[r²SCAN+rVV10] PuS2Br2 [C2/m]: 6d-projected electron count per Pu site in the occupied bands = 2.3, 5f-projected electron count per Pu site in the occupied bands = 5.1, normalized first moment of the occupied Pu 5f projected density of states about the VBM = -1.21 eV, 3p-projected electron count per S site in the occupied bands = 4.1, normalized first moment of the occupied S 3p projected density of states about the VBM = -2.73 eV, 4p-projected electron count per Br site in the occupied bands = 5.2
[r2SCAN] CaSc2Au4Al [R-3m]: 3d-projected electron count per Sc site in the occupied bands = 2.0, Sc 3d-band center vs. EF (occupied states) = -2.42 eV, 5d-projected electron count per Au site in the occupied bands = 9.6, Au 5d-band center vs. EF (occupied states) = -5.20 eV, 3p-projected electron count per Al site in the occupied bands = 2.7, Al 3p-band center vs. EF (occupied states) = -3.64 eV
[r2SCAN] CuFeCrS4 (copper iron chromium sulfide) [P4122]: 3p-projected electron count per S site in the occupied bands = 4.7, S 3p-band center vs. EF (occupied states) = -3.95 eV
[r²SCAN+rVV10] La6NSe3S2 [C2/m]: 4p-projected electron count per Se site in the occupied bands = 4.5, Se 4p-band center vs. EF (occupied states) = -4.08 eV, 3p-projected electron count per S site in the occupied bands = 4.4, S 3p-band center vs. EF (occupied states) = -4.71 eV